compound & symmetry & case & method & elastic Debye temperature [K] & experimental value \\
\hline
Lu₂ZnGe₂ & Immm & constrained to the Lu₂ZnSi₂ lattice & GGA-PBEsol & 317.2 & - \\
CaSnS₂ & P4/mmm & - & vdW-DF-cx & 337.0 & - \\
Zr₆RuC & P-1 & - & GGA-PBEsol & 342.0 & - \\
Sc₄SnSe₃ & Cmmm & - & HSE & 366.2 & - \\
In₃GaN₄ & I-42m & - & r²SCAN & 426.8 & - \\
InGaAl₅P₇ & R3m & - & GGA-PBEsol & 458.0 & - \\
In8B2AsPSb8 & C222 & - & MACE-MPA-0 (machine-learned potential) & 190.9 & - \\
Li₄SnS₄ & I-42m & - & WC & 240.7 & - \\
Ba₃OS₂ & P-3m1 & P3m1 ordering, 17% unlike pairs & SevenNet-l3i5 (machine-learned potential) & 231.3 & - \\
SiSn & P-4m2 & - & GGA-PBEsol & 303.8 & - \\
Sr2ZrSnO6 & C2/m & on the lattice of Sr2ZrTiO6 & r²SCAN & 497.9 & - \\
BaRuO₃ & P2₁/m & - & r²SCAN & 410.6 & - \\
Ag₂AuSn₄ & C2/m & - & GGA-PBEsol & 158.6 & - \\
RbBe₄As₃ & P4/mmm & - & BEEF-vdW & 351.6 & - \\
Sr₂CdZnO₂Se₂ & P3m1 & constrained to the Sr₂CdZnO₂S₂ lattice & GGA-PBEsol & 275.7 & - \\
ZnRhSi₂ & Pmmn & - & GGA-PBEsol & 344.6 & - \\
Na₄Co₇O₁₆ & P2₁ & - & r²SCAN & 451.9 & - \\
In2Al4As5Sb & P3m1 & - & SOGGA & 294.2 & - \\
Ni₃Zn₃Ga₂ & Pmmm & - & GGA-PBEsol & 327.6 & - \\
KBaBi & P-62m & - & r²SCAN & 151.1 & - \\
Rh4CuNiAl6 & C2/m & - & GGA-PBEsol & 433.2 & - \\
Mg₅Ag₆Pb & Immm & - & r²SCAN & 230.0 & - \\
BaAuGa₂ & Cmcm & constrained to the BaCuGa₂ lattice & r²SCAN & 204.3 & - \\
Cu₂Se & Cmcm & - & GGA-PBEsol & 233.6 & Cu2Se (α, Fm-3m): Debye temperature = 235 K \\